Computed values

Crystal, Symmetry, System, Theory, Remark, Result
quartz (silica), P3221, "vacancy–H complex (Vac_Si–H_i), charge -2, spin 1/2, about C1 symmetry, nucleus: H with 1 O at 1.07 Å, part of the defect, 2.52 Å from the atom with the most spin", DD-PBE0 on HSE06 geometries, -, A_iso(¹H) 0.18 MHz; ¹H anisotropic hyperfine constant b (A∥ = a + 2b) 5.05 MHz; ∫(ρ↑ − ρ↓) dV over the atom's Voronoi cell 0.003 electrons
H-terminated Si0.5Ge0.5(100)-(2×1) surface with one H per dimer atom, -, "etch step (*Si)2GeF2 + HF(g) + H2O(g) → (*Si)GeF3 + *SiH + H2O(g) (HF breaking the Ge-Si back bond, with H2O as the proton's relay; once the site has reacted with 1 HF), at a site where one Ge atom starts bonded to F at 1.74, F at 1.76, Si at 2.39, Si at 2.39 Å, 1.22 nm² cell", RPBE//r²SCAN+rVV10, not checked against measurements; a better way to the gas may need less; one random arrangement of the alloy, reaction energy of the product desorption step 0.02 eV
H2S adsorbed on TiN(111) terminated by a complete O layer on the sites of the next N layer, -, "coverage 1.08 per nm², intact", r²SCAN+rVV10, not checked against measurements; an idealized termination, adsorption energy (negative if bound) -0.18 eV
amorphous HfO2 with 6.7 F/nm², -, "reaction HfI4* → Hf vacancy + HfI4(g) at a top Hf atom (originally bonded to 5 F and 1 O), 1.19 nm² cell", RPBE//r²SCAN+rVV10, "not checked against measurements; a state may be metastable; one patch of a glass that a learned potential made; the surface is metastable, as it has a lower form", desorption energy of the etching product 0.79 eV
Al2O3 on (0001) GaN, -, Al atom (bonded to 4 O at 1.86 to 2.05 Å; 1.7 Å from the defect's centre; 4.1 Å into the amorphous Al2O3 from the interface at the Ga face (0001) of GaN) at an O vacancy (charge 0; 3.6 Å into the amorphous Al2O3 from the interface at the Ga face (0001) of GaN) in a stack, r²SCAN ΔSCF on HSE06 geometries, atoms' shifts narrowly missed their lab check; one small model of the interface; the glass has partly ordered; the frozen core made Al's shifts 12% off in test molecules, "Al 2p core-electron binding energy shift (ΔCEBE), zeroed at the interior average of the amorphous Al2O3 film without the defect -0.99 eV"
amorphous In-Ga-Zn-O (In:Ga:Zn = 2:2:1), -, "O atom (bonded to 3 In; to 4 In without the defect; 3.46 Å from the defect) at interstitial H (charge -1; as a hydroxyl; nearest metals Ga at 2.6 Å, In at 2.6 Å, Ga at 2.6 Å, In at 2.7 Å and Ga at 3.1 Å)", DFT (r2SCAN), "such values missed their lab check; a learned potential made the glass; it may ionize in a larger cell; metals trap two of the electrons, and in HSE06 such forms are almost never as stable as charge +1", C_Q (e²qQ/h) of ¹⁷O -3.39 MHz; quadrupolar asymmetry parameter η_Q 0.82
water attack on the SiN_x model cluster Si(NH2)F2-NH2 in the aqueous phase with rupture of the Si–N bond, -, "3 further explicit waters, in pure water, associative path", ωB97M-V/SMD//B3LYP-D4, this method missed its lab check; ωB97M-V's Si-N barriers are far below those from measured etch rates, "Gibbs energy of activation at 25 °C taken as the largest increase from the reactants or any preceding minimum 41.2 kJ mol⁻¹; log10 k (Eyring, per bond, k in s⁻¹, 25 °C, pure water) 5.6"
amorphous In-Ga-Zn-O (In:Ga:Zn = 5:1:3), -, "Ga atom (neighbours O at 1.82, 1.83 and 1.89 Å; H at 1.72 Å; nearest metal Ga at 3.03 Å; 1.72 Å from the defect) at an O vacancy holding one H (charge +1; as H on metal; the missing O was bonded to 1 Ga and 2 Zn; nearest metals Ga at 1.9 Å, Zn at 2.0 Å, Zn at 2.3 Å, In at 3.0 Å and Ga at 3.4 Å)", DFT (r2SCAN), such values missed their lab check; a learned potential made the glass, C_Q (e²qQ/h) of ⁷¹Ga 21.0 MHz; quadrupolar asymmetry parameter η_Q 0.46
polar orthorhombic (Pca21) Hf0.5Zr0.5O2 with Ba on 3.12% of the cation sites and compensating vacancies on 1.56% of the O sites, -, "(001) film at -2% biaxial strain, one quasi-random Zr16Hf15BaO63 cell, single domain, axis 1 the long one and 3 along the polarization as counted from fluorite", DFT (PBEsol), not checked against measurements, C11 418 GPa; C22 355 GPa; C33 378 GPa; C23 133 GPa; C13 133 GPa; C12 181 GPa
bare ruthenium(0001), -, "reaction [C4H10O3P]H* + Hf(MeCp)2Me(OMe) → [C4H10O3P]Hf(MeCp)2(OMe)* + CH4 (Hf(MeCp)2Me(OMe) = methoxo(methyl)bis(methylcyclopentadienyl)hafnium) at a full inhibitor layer of butylphosphonic acid (bound by BuPO3H2 → PC4H10O3* + ½ H2; 5.7 per nm²), less one molecule per cell,, 1.57 nm² cell, gas at 10 Pa", transition-state theory on optB88-vdW//r²SCAN+rVV10, "not checked against measurements; from a constrained structure, not a true saddle; the final products' energy is unknown; the reference layer relaxed to a lower form; with estimated vibrations", "log10(net TOF / s⁻¹) at 150 °C, without competing reactions -37.0; log10(net TOF / s⁻¹) at 250 °C, without competing reactions -30.8; log10(net TOF / s⁻¹) at 350 °C, without competing reactions -26.6"
"loss of one H atom from adsorbed CH3C(C)NH2 to the Rh(111) surface, leaving CH3C(C)NH* and H*", -, -, harmonic transition-state theory on r²SCAN+rVV10//rev-vdW-DF2, the same calculation in rev-vdW-DF2 missed its lab check on barriers; the slab's lower magnetic state isn't used, "log10 of the forward rate constant in s⁻¹ at 200 °C 4.2; log10 of the forward rate constant in s⁻¹ at 300 °C 5.9; log10 of the forward rate constant in s⁻¹ at 400 °C 7.1; common logarithm of the rate constant of the back reaction in s⁻¹ per site, at 300 °C and unit coverages 5.5"
HfCp2Me2 adsorbed on bare Mo(110), -, "coverage 0.89 per nm², reacted: split into HfC11H13 (on Mo) and CH3 (on Mo), 1 Hf-C and 1 C-H bonds opened and 1 Hf-H bond formed", r²SCAN+rVV10, this method missed its lab check; other products may be lower, reactive adsorption energy from the gas (negative if exothermic) -3.74 eV
"lutetium-doped Hf0.5Zr0.5O2 in the polar Pca2_1 phase, Lu on 12.5% of cation sites with compensating V_O on 3.12% of O sites", -, "stress-free, one quasi-random Hf14Zr14Lu4O62 cell", DFT (PBEsol), not checked against measurements, one third of the trace of the optical dielectric tensor 5.16
a shorted capacitor of wurtzite Al0.67Sc0.33N (0001) between Au(111) electrodes, -, "8 cation planes thick, ordered alloy with zigzag chains of the rarer cation, fcc Au strained to fit the film, abrupt single-domain model", RPBE on r²SCAN+rVV10 geometries, the same calculation in HSE06 missed its lab check; an electrode reconstructed, Φ_n (P pointing away from the interface) 1.90 eV; electron Schottky barrier height with polarization pointing toward the interface 1.24 eV; p-type SBH (polarization away from the interface) 0.83 eV; hole barrier height for polarization directed toward the interface 1.49 eV
SnO2 (P42/mnm) with Nb on 6.25% of the Sn sites (1.7×10²¹ cm⁻³), -, "periodic array of neutral dopants, at the undoped r2SCAN lattice, no spin-orbit coupling", TASK on r²SCAN geometries, "not checked against measurements; dopant states pin the Fermi level, so the carrier count is an estimate", mag. moment/dopant 0.95 Bohr magnetons; local magnetic moment of Nb 0.76 Bohr magnetons; local magnetic moment on the neighbors of Nb -0.13 Bohr magnetons
single Mn adatom on clean AlN(10-10), -, unreacted with the surface, DFT (PBEsol), the same calculation in r2SCAN+rVV10 missed its lab check, "−E_ads, relative to the free atom (positive for stable adsorption) 2.35 eV"